Computed values

DFT-LDA gives Y$_4$CoCuPd (P2/m) (remark: doubtful: it includes the strain energy of another functional's geometry) a ΔH$_f$ of -0.26 eV per atom.

r²SCAN predicts that UCoSn$_5$ (P4/mmm) (remark: doubtful) has a ΔH$_f$ of -0.03 eV per atom.

GGA-PBEsol predicts that CaMgCu$_2$P$_2$ (P$\bar{3}$m1) has a ΔH$_f$ of -0.68 eV per atom.

HSE gives Pt$_4$S (P$\bar{4}$2$_1$c) (remark: doubtful: it includes the strain energy of another functional's geometry) a ΔH$_f$ of 0.02 eV per atom.

AM05 gives BaLa$_2$Co (R$\bar{3}$m) a ΔH$_f$ of -0.01 eV per atom.

GGA-PBEsol predicts that ZrV2SiC4 (P3m1) has a ΔH$_f$ of 0.02 eV per atom.

MACE-MPA-0 (machine-learned potential) predicts that Hg$_2$Mg$_3$Se$_4$Te (Imm2) has a ΔH$_f$ of -0.78 eV per atom.

r²SCAN gives Hf$_2$TiVO$_8$ (Pmm2) a ΔH$_f$ of -3.41 eV per atom.

RPA@r2SCAN predicts that MgLaCu$_2$ (Fm$\bar{3}$m) (remark: doubtful: it includes the strain energy of another functional's geometry) has a ΔH$_f$ of -0.14 eV per atom.

GGA-PBEsol gives Y$_2$Co$_3$NiSi$_4$ (C222) a ΔH$_f$ of -0.90 eV per atom.

DFT-LDA predicts that C$_{17}$H$_{10}$N$_5$O$_8$S$_4$ (P$\bar{1}$) (remark: doubtful: it includes the strain energy of another functional's geometry) has a ΔH$_f$ of -0.27 eV per atom.

HSE predicts that YAsSb (P4/nmm) (remark: doubtful: it includes the strain energy of another functional's geometry) has a ΔH$_f$ of -0.88 eV per atom.

r²SCAN gives Mg$_7$FeO$_8$ (P4/mmm) a ΔH$_f$ of -2.80 eV per atom.

r²SCAN predicts that SrAg$_6$Si$_2$ (P4/mmm) has a ΔH$_f$ of -0.15 eV per atom.

r²SCAN predicts that Pb4SSe2Te (I-4m2) has a ΔH$_f$ of -0.60 eV per atom.

r²SCAN predicts that MoRh (Cmmm) has a ΔH$_f$ of -0.11 eV per atom.